Computed values

* MoOF/Mo(111): optB88-vdW//rev-vdW-DF2 (remark: the same calculation in rev-vdW-DF2 missed its lab check on binding energies) free energy of adsorption with harmonic vibrational contributions at 200 °C and 10 Pa -4.99 eV, free energy of adsorption with harmonic vibrational contributions at 300 °C and 10 Pa -4.69 eV, free energy of adsorption with harmonic vibrational contributions at 400 °C and 10 Pa -4.40 eV